First-principles data

orthorhombic LaYPt4Si4 in Cmmm (+1% strain applied along the [100] axis) was studied in r2SCAN meta-GGA, where its lattice parameter a equals 6.114 Å, its b-axis length equals 9.921 Å, its c-axis length equals 6.006 Å, its density equals 10.22 g/cm3, its mean nearest-neighbour (NN) spacing equals 2.584 Å and its shortest bond length from Pt to its first coordination sphere equals 2.406 Å.
Within r2SCAN meta-GGA, orthorhombic Re3B in Cmcm is found to have a formation enthalpy of -0.21 eV/atom.
orthorhombic BaPbHfZrO6 in Pmmm (-1% strain applied along the [010] axis) was studied in MACE-MPA-0+D3(BJ) (machine-learned potential), where its mean atomic volume equals 14.6 Å^3/atom.
Within PET-OMat-S (machine-learned potential), Pb2GaSbO6 in P4/mmm is found to have a mean atomic volume of 13.0 Å^3/atom.
Within GGA-PBEsol, a sheet of VGe2As (remark: doubtful) is found to have a workfunction of 4.45 eV.
Within GGA-PBE, trigonal GaAl2N3 in P3m1 ((0001) biaxial strain, ε = -0.5%) is found to have an electron effective mass of 0.28 m₀.
W4N3 in I4/mmm was studied in GGA-PBE, where its formation enthalpy equals 0.08 eV/atom.
NaBa4Bi3O in I4/mcm was studied in MACE-MPA-0 (machine-learned potential), where its G_Hill equals 14.73 GPa, its VRH Young's modulus equals 36.73 GPa, its elastic constant C11 equals 40.75 GPa, its elastic constant C12 equals 10.01 GPa, its elastic constant C13 equals 17.95 GPa and its elastic constant C33 equals 47.07 GPa.
Within WC, hexagonal Co2Si in P63/mmc (external pressure of 16 GPa) is found to have an electronic density of states near the Fermi level (within about 0.2 eV) of 0.787 states/eV per atom.
Within GGA-PBEsol, trigonal Co2Ni2PbGe in P3m1 (external pressure of 2.5 GPa) is found to have an electronic density of states near the Fermi level (within about 0.2 eV) of 0.897 states/eV per atom.
Within GGA-PBE, MoCo2B4 in Immm (-3% uniaxial strain along [001], other dimensions held) is found to have an electronic density of states near the Fermi level (within about 0.2 eV) of 0.262 states/eV per atom, a ΔE vs. the undeformed cell of 15.32 meV per atom and a σ_uniaxial (tensile > 0) of -20.51 GPa.
CsCl-type LiHg in Pm-3m (-1.5% uniaxial strain along [110]) was studied in GGA-PBEsol, where its electronic density of states near the Fermi level (within about 0.2 eV) equals 0.300 states/eV per atom, its mean Fermi speed equals 12.21 10⁵ m/s, its ΔE vs. the undeformed cell equals 0.471 meV per atom and its σ_uniaxial (tensile > 0) equals -0.524 GPa.